First-principles data

1. Cu (copper) in Fm-3m, substitutional Zr-F pair (both on Cu sites), 108 atoms in the defect-free supercell: RPBE on rescaled r2SCAN geometries (remark: not checked against measurements; the interaction reaches far, so further shells and periodic images may matter; only an order of magnitude, with no vibrational entropy) log10 of the equilibrium pairing constant (the pairs' concentration over the product of the lone atoms', all per host atom, in dilute solution at 100 °C) 12.6, log10 of the equilibrium pairing constant (the pairs' concentration over the product of the lone atoms', all per host atom, in dilute solution at 400 °C) 7.0
2. Mo (molybdenum) in Im-3m, substitutional-interstitial Si-C pair (Si on the Mo site), 108 atoms in the defect-free supercell: DFT (r2SCAN) (remark: not checked against measurements; the interaction reaches far, so further shells and periodic images may matter; only an order of magnitude, with no vibrational entropy) log10 of the equilibrium pairing constant (the pairs' concentration over the product of the lone atoms', all per host atom, in dilute solution at 100 °C) 9.3, log10 of the equilibrium pairing constant (the pairs' concentration over the product of the lone atoms', all per host atom, in dilute solution at 400 °C) 5.3
3. NiSi in Pnma, H-O pair (interstitial H and O off-centre on a vacant Ni site), MnP type structure, 96-site supercell: PBEsol on rescaled r2SCAN geometries (remark: not checked against measurements; may include binding to the vacancy beside O; only an order of magnitude, with no vibrational entropy) log10 of the equilibrium pairing constant (the pairs' concentration over the product of the lone atoms', all per host atom, in dilute solution at 100 °C) 6.0, log10 of the equilibrium pairing constant (the pairs' concentration over the product of the lone atoms', all per host atom, in dilute solution at 400 °C) 3.7
4. Ru (elemental ruthenium) in P6₃/mmc, interstitial-substitutional O-P pair (P on the Ru site), 96 atoms in the defect-free supercell: RPBE on rescaled r2SCAN geometries (remark: not checked against measurements; only an order of magnitude, with no vibrational entropy) log10 of the equilibrium pairing constant (the pairs' concentration over the product of the lone atoms', all per host atom, in dilute solution at 100 °C) 18.5, log10 of the equilibrium pairing constant (the pairs' concentration over the product of the lone atoms', all per host atom, in dilute solution at 400 °C) 10.6